Simulation summary

The reaction [C6H6N]* + CoCp2 → C5H5* + [C6H6N]Co(C5H5) (CoCp2 = bis(cyclopentadienyl)cobalt) at a full inhibitor layer of aniline (bound by aniline → C6H6N* + ½ H2; 5.4 per nm²), less one molecule per cell, on bare Cu(111) (1.48 nm² cell) was studied in r2SCAN+rVV10 (remark: not checked against measurements; a lower path may exist; an inhibitor lifts off the surface, over an unknown barrier; from a constrained structure, not a true saddle), where its transition-state energy relative to the separated reactants equals 2.85 eV and its activation barrier from the adsorbed state equals 3.60 eV.
Within PBE0-D3(BJ)//ωB97X-D3(BJ), the gas-phase dissociation Ga(vinyl)3 → Ga(vinyl)2 + C2H3 (remark: not checked against measurements) is found to have a bond dissociation energy (BDE) at 0 K of 3.52 eV.
the gas-phase reaction SnH3(NHMe) → SnH2 + MeNH2 was studied in transition-state theory on CCSD(T)//PBE0-D3(BJ) (remark: not checked against measurements), where its log10 of the high-pressure-limit unimolecular rate constant k∞ in s⁻¹ at 200 °C equals -8.2, its log10 of the high-pressure-limit unimolecular rate constant k∞ in s⁻¹ at 300 °C equals -4.5 and its log10 of the high-pressure-limit unimolecular rate constant k∞ in s⁻¹ at 400 °C equals -1.8.
Within LC-ωPBE-D3(BJ)/SMD//B3LYP-D4 with no outer waters, the aqueous conversion of [Ti(C4H3O5)(OH)(H2O)2] (distorted octahedral, singlet, ligand bound by 1 alcohol O and 2 carboxyl O) to [Ti(C4H5O5)(OH)3] (octahedral, singlet, ligand bound by 1 alcohol OH and 2 carboxyl O, protonated at carboxyl O and coordinated alcohol O) (balanced by liquid water; ligand, in any protonation state: L-malate) (remark: not checked against measurements) is found to have a standard Gibbs energy change at 25 °C of 10.8 kJ/mol.